First-principles data

formula	space group	system	functional	remark	result
clean α-Al$_{2}$O$_{3}$(0001) surface	-	surface Al atom (bonded to 6 O; 0.7 Å below the adsorbate-free surface's top heavy atom) beside the adsorbed product of the step SiMe3Cl → SiMe3* + Cl*, coverage = 0.73/nm2	HSE06 ΔSCF on r2SCAN+rVV10 geometries	its lab check passed, but had no case like this; its calibration, in a metal, may not carry over; the product may have lower forms	E$_{B}$(Al 2p3/2) (adsorbate-free surface E$_{vac}$ = 0, calibrated to one experimental line) 78.62 eV
isolated As⁰–Ir⁰ atom pair	-	pair energy minus the sum of the isolated-atom energies, lowest state found	scalar-relativistic CCSD(T)	not checked against measurements	interaction energy at a separation of 0.5 Å 3017.4 eV; interaction energy at a separation of 0.6 Å 1574.6 eV; interaction energy at a separation of 0.7 Å 875.5 eV; interaction energy at a separation of 0.8 Å 518.3 eV; interaction energy at a separation of 0.9 Å 318.6 eV
interstitial N at the Σ3 (112)[1-10] symmetric tilt grain boundary in L12 Al3Sc	-	0.61 solute atoms per nm²	PBEsol	not checked against measurements	minimum E$_{seg}$ with respect to an equivalent bulk Al$_{3}$Sc site (negative if bound) -0.88 eV
OH-terminated amorphous SiO$_{2}$ (4.1 OH nm⁻²)	-	reaction MoOF4 → MoOF3* + F* at a full inhibitor layer of bis(dimethylamino)dimethylsilane (bound by SiMe2(NMe2)2 + H* → SiC4H12N* + C2H7N; 2.1 per nm²), lateral cell area 1.45 nm², under 10 Pa of gas	transition-state theory on HSE06-D3(BJ)//r2SCAN+rVV10	not checked against measurements; from a constrained structure, not a true saddle; one patch of a glass that a learned potential made; the slab has a lower form; with estimated vibrations	base-10 logarithm of the unimolecular rate constant from the adsorbed state in s⁻¹ at 400 °C -0.1
gaseous Al(CH2CHCH2)(C2H5)2	-	N$_{2}$ bath gas at 100 Pa, reactant at 10 Pa	unimolecular rate theory on PBE0-D3(BJ)	the same calculation in ωB97M-V missed its lab check on main-group rates	log10 of the upper limit to the total single-step unimolecular decomposition rate in s⁻¹ at 100 °C -6.2; log10 of the upper limit to the total single-step unimolecular decomposition rate in s⁻¹ at 200 °C -2.1; log10 of the upper limit to the total single-step unimolecular decomposition rate in s⁻¹ at 300 °C 0.5; log10 of the upper limit to the total single-step unimolecular decomposition rate in s⁻¹ at 400 °C 2.4; temperature giving an upper bound of 0.01 s⁻¹ on the total first-order rate constant for one-step unimolecular decomposition 205 °C
ZrP	Fm$\bar{3}$m, No. 225	r2SCAN-optimized geometry	r2SCAN + Boltzmann transport with a constant relaxation time	this method missed its lab check on Hall coefficients for a constant mean free path	ordinary low-field Hall coefficient R$_{H}$ at 295 K (negative for electrons) -2.07 ×10⁻¹⁰ m³/C
hydrogen loss from adsorbed SiH$_{4}$ (SiH$_{4}$* → SiH$_{3}$* + H*) on the Mo/Si-terminated (110) slab of tetragonal MoSi$_{2}$	-	-	r2SCAN+rVV10//rev-vdW-DF2	the same calculation in rev-vdW-DF2 missed its lab check; the top lies below the separated reactants or products	activation energy (E$_{a}$) relative to the adsorbed reactant state 0.03 eV; saddle-point energy with respect to the gaseous reactant -1.38 eV
isolated K⁰–Ta⁰ atom pair	-	most stable electronic state found within the spin-unrestricted approach	scalar-relativistic r2SCAN	-	2M_S at R = 1.3 Å 4; 2M_S at R = 1.4 Å 4; 2M_S at R = 1.5 Å 4; 2M_S at R = 1.6 Å 4; 2M_S at R = 1.8 Å 4; 2M_S at R = 2 Å 4
Cl$_{2}$ adsorbed on a clean amorphous InGaZnO$_{4}$ surface	-	molecularly adsorbed at 0.86 per nm²	HSE06-D3//r2SCAN+rVV10	not checked against measurements; partly dissociated, with a bond stretched by over 18%; one small patch, and a learned potential made the glass; at best metastable, as a reacted form is lower in r2SCAN+rVV10	adsorption energy E$_{ads}$ (negative = exothermic) -0.81 eV
TiAl thermal ALD (TiCl$_{4}$ → Al(CH$_{3}$)$_{2}$Cl → H$_{2}$) on Al-terminated gamma-TiAl(110)	-	doses: 10 Pa for 2 s then 100 Pa for 10 s then 100 Pa for 10 s, with 5 s purges	a mean-field microkinetic model on optB88-vdW//rev-vdW-DF2 (worse than guessing on published processes)	this model missed its lab check; saturation is unsure, as dense layers rebuild the surface; no growth of TiAl, with solid C favoured; that may be false, as this functional puts deposition too far uphill	net areal density of Al atoms added per cycle at 400 °C 0.00 atoms/nm²; net areal density of Ti atoms added per cycle at 400 °C 0.00 atoms/nm²
CuAu-I ordered InGaAs2	P-4m2	Si on Ga's site next to interstitial H, In and Ga in alternate (001) planes (the real alloy is mostly random), charge 0, atom: As with 1 Si at 2.38 Å, 1 Ga at 2.49 Å and 2 In at 2.65 Å, 2.4 Å from the defect	HSE06 ΔSCF on r2SCAN geometries	such values missed their lab check; one k-point can split like atoms by about 0.3 eV	change in arsenic 3d binding energy from its perfect-crystal value 0.21 eV
N loss from adsorbed CH$_{3}$C(CH$_{2}$)(CH$_{3}$)N to give CH$_{3}$C(CH$_{2}$)CH$_{3}$* and N* on β-Mo$_{2}$N(001) with Mo/N termination	-	-	RPBE//rev-vdW-DF2	-	activation energy (E$_{a}$) relative to the adsorbed reactant state 0.74 eV
electron-induced fragmentation of gas-phase SeCl into Cl⁺, a neutral selenium atom and 2 outgoing electrons	-	-	B2GP-PLYP-D3(BJ)//ωB97X-D3(BJ)	not checked against measurements	thermodynamic threshold (T = 0 K) 15.50 eV
clean Si(001)-(2×1)	-	reaction PH3(g) → PH2* + H* (dissociative adsorption) at the two atoms of one dimer (bare Si and bare Si), 2.36 nm² surface cell	RPBE//r2SCAN+rVV10	r2SCAN+rVV10 missed its lab check on barriers	ΔE‡ (from the adsorbed state) 0.67 eV; saddle-point energy relative to the separated reactants -0.04 eV; energy barrier of the reverse step 1.70 eV
HfN	Fm$\bar{3}$m, No. 225	Mn diffusing by the vacancy mechanism, Hf-site species + V_Hf pair, chemical-potential range cut off by elemental precipitation or spontaneous vacancies, stability against other compounds not imposed	RPBE on r2SCAN geometries	the same calculation in r2SCAN missed its lab check; diffusion in real samples may be far faster	diffusion activation energy at the equilibrium vacancy concentration under Hf-rich conditions 3.92 eV; diffusion activation energy at the equilibrium vacancy concentration under N-rich conditions 3.15 eV
the gas-phase dissociative ionization e⁻ + LuBr3 → LuBr2 + Br⁺ + 2 e⁻	-	-	PBE0-D3(BJ)//ωB97X-D3(BJ)	not checked against measurements	thermodynamic threshold (T = 0 K) 16.24 eV
cyclo[C(C(CH$_{2}$)(CH$_{3}$))CHCHC(CH$_{2}$)CHCH](ads) + O(ads) → cyclo[C(C(CH)(CH$_{3}$))CHCHC(CH$_{2}$)CHCH](ads) + OH(ads) on Ru(0001)	-	-	rev-vdW-DF2	this method missed its lab check	activation barrier from reactants adsorbed at infinite separation 1.55 eV
amorphous phase of In-Ga-Zn-O with 1:1:4 cation stoichiometry	-	Zn atom (bonded to 4 O; to 5 O without the defect; 2.07 Å from the defect) at an O vacancy holding one H (charge -1; as H on metal; the missing O was bonded to 1 Ga and 2 Zn; nearest metals Zn at 1.6 Å, Zn at 1.7 Å, Zn at 2.1 Å, Zn at 2.2 Å and Zn at 3.3 Å)	r²SCAN	not checked against measurements; a learned potential made the glass; it may ionize in a larger cell; metals trap two of the electrons, and in HSE06 such forms are almost never as stable as charge +1; includes a lasting rearrangement of the glass; without the cell's charged background, about 0.2 eV higher per unit of positive charge; with the core hole its sign may differ	ΔE$_{B}$(Zn 1s, initial state) with respect to the pristine-film Zn average 0.28 eV; defect-induced initial-state shift in the Zn 1s binding energy of the same atom 0.81 eV
Mo_6 cluster on the clean Ti-terminated TiN(111) surface	-	unreacted adsorbed state	r2SCAN+rVV10	this method missed its lab check; a larger cell may hold a lower, longer shape; the slab's magnetism may be an artefact	energy of the heaped or upright form less the flat-lying form 0.98 eV
adsorbate-free amorphous HfO$_{2}$	-	etch step CF3I(g) → CF3 (on 1 Hf and 1 O) + I (on 1 Hf) (CF3I breaking its C-I bond), 1.19 nm² surface cell	ωB97M-V//r2SCAN+rVV10	not checked against measurements; one patch of a glass that a learned potential made	ΔE$_{ads}$ before reaction (negative if bound) -0.92 eV; reaction energy referenced to the separated reactants -2.29 eV
N on O's site in amorphous In-Ga-Zn oxide (In:Ga:Zn = 3:1:1)	-	at an O site originally bonded to Zn at 2.00 Å, Zn at 2.06 Å, In at 2.12 Å, In at 2.21 Å	HSE06	a learned potential made the glass; not checked against measurements, and a related check on crystals missed; one site in one model	ε(-/+) − E$_{v}$ 1.56 eV
CsCl-type NiAl(110) under a thin melt-quenched SiO2 layer deposited with about 4 extra O atoms per nm²	-	overlayer of 43 atoms/nm², configurational average (n = 2), 93 Å² surface supercell	r²SCAN	a learned potential made the layer	average interfacial Al-O bond length (added atoms to substrate) 1.85 angstrom; average interfacial Ni-O bond length (added atoms to substrate) 2.08 angstrom
gaseous GeCl3(OH)	-	name: trichloro(hydroxy)germane	binary-encounter-Bethe (BEB) theory on Hartree-Fock orbitals with an ωB97M-V threshold	not checked against measurements	peak value of the total electron ionisation cross-section Q$_{ion}$ 12.8 Å²; electron impact energy at maximum σ$_{ion}$ 76 eV
loss of a neutral Au atom on electron ionization of gaseous Au(OH) to leave OH⁺ and 2 free electrons	-	-	B2GP-PLYP-D3(BJ)//ωB97X-D3(BJ)	not checked against measurements	thermodynamic threshold (T = 0 K) 15.24 eV
zinc-blende BP	-	Al substitutional on B (Al$_{\mathrm{B}}$), uncharged	HSE06 (partly with r2SCAN force constants) + T-matrix and Boltzmann transport	the same calculation in r2SCAN missed its lab check	lattice contribution to the thermal conductivity at 300 K with 1 × 10¹⁷ defects per cm³ 533 W m⁻¹ K⁻¹; lattice component of the thermal conductivity at 300 K with 1 × 10¹⁸ defects per cm³ 514 W m⁻¹ K⁻¹; phononic thermal conductivity at 300 K with 1 × 10¹⁹ defects per cubic centimetre 420 W m⁻¹ K⁻¹; κ$_{latt}$(300 K) at a defect concentration of 1×10²⁰ cm⁻³ 242 W m⁻¹ K⁻¹; lattice thermal conductivity (LTC) with 1 × 10^21 defects/cm^3 at T = 300 K 100 W m⁻¹ K⁻¹
CHCHCC on Mo(321)	-	-	rev-vdW-DF2	-	minimum bond length from adsorbed-species carbon to surface molybdenum 2.08 angstrom; longest C-C bond length in the adsorbate 1.48 angstrom; d_C–H of the adsorbed species 1.10 angstrom
gas-phase reaction Cu(iPr-amd)2 + H2O → Cu(OH)(iPr-amd) + HiPr-amd	-	iPr-amd: N,N'-diisopropylacetamidinato	ωB97M-V	not checked against measurements; the saddle lies below the separated products; the reactants first form a complex; the barrier from the reactants' complex may be much higher	enthalpy of activation at 298 K (one step, relative to separated reactants) -34.8 kJ mol⁻¹; ΔG^‡ at 298 K, 1 bar for one step, referenced to isolated reactants 15 kJ mol⁻¹; ΔG^‡ at 500 K, 1 bar for one step, referenced to isolated reactants 49 kJ mol⁻¹; ΔG^‡ at 700 K, 1 bar for one step, referenced to isolated reactants 82 kJ mol⁻¹; entropy change from separated reactants to the transition state of one step (298 K, 1 bar) -168 J/(mol K)
Ga-Zn-O in the amorphous phase (Ga:Zn at. ratio 2:1)	-	quenched structure 2, no defects	LAK ΔSCF on r2SCAN geometries	such values missed their lab check; a learned potential made the glass	shift in mean XPS binding energy difference (O 1s − Ga 2p), referenced to crystalline β-phase Ga$_{2}$O$_{3}$ -0.14 eV; avg. O 1s − Zn 2p BE separation shift (sample minus ZnO crystal) -0.02 eV
rhombohedral GeTe	-	interstitial Mn atom (Mn$_{\mathrm{i}}$)	r2SCAN+rVV10	a lower state may be missing	no. of unpaired e⁻ (charge +2) 5; no. of unpaired e⁻ (charge +1) 4; Mn local moment for q = +2 (PAW sphere) 4.07 μB; Mn local moment for q = +1 (PAW sphere) 3.82 μB
wurtzite-phase Al$_{0.67}$Sc$_{0.33}$N(0001) layer between two molybdenum (110) contacts held at the same potential	-	8 cation layers, cation-ordered alloy with the minority species in zigzag chains, body-centered cubic Mo strained into lattice match with the film, sharp-interface monodomain model	RPBE on r2SCAN+rVV10 geometries	the same calculation in HSE06 missed its lab check	electron Schottky barrier height with polarization pointing away from the interface 0.92 eV; electron Schottky barrier height with polarization pointing toward the interface 1.27 eV; depth of the valence-band maximum below the electrode Fermi level (P away from the interface) 2.08 eV; p-type SBH (polarization into the interface) 1.73 eV
a vacancy of S beside a vacancy of S across the layer in free-standing monolayer 1T-HfS2	-	-	r2SCAN+rVV10	depends on the cell's size; not checked against measurements	neutral defect formation energy (α-sulfur reference) 8.07 eV; neutral-state formation energy at the Hf-rich chemical potential limit 2.86 eV; neutral-state formation energy at the S-rich chemical potential limit 8.07 eV
monoclinic ZrO$_{2}$	P2$_{1}$/c, No. 14	interstitial Ti atom (Ti$_{\mathrm{i}}$)	HSE06	-	shortest Ti–O bond length, q = +4 1.81 angstrom; shortest Ti–O bond length, q = +3 1.92 angstrom; shortest Ti–O bond length, q = +2 1.92 angstrom; shortest Ti–O bond length, q = +1 2.02 angstrom; shortest Ti–O bond length, q = 0 2.01 angstrom; shortest Ti–O bond length, q = -1 2.03 angstrom